Simulation summary

We ran ωB97M-V/SMD//B3LYP-D4 with no outer waters on [Ni(C₂H₃O₃)(H₂O)₄]⁺ in aqueous solution (octahedral, triplet, ligand bound by 1 alcohol OH and 1 carboxyl O, protonated at coordinated alcohol O; ligand, in any protonation state: glycolate) and found that its Ni–O(carboxy) WBI is 0.21, its Wiberg bond order from Ni to the ligand's alcohol OH is 0.16 and its Wiberg bond order between Ni and coordinated water is 0.16.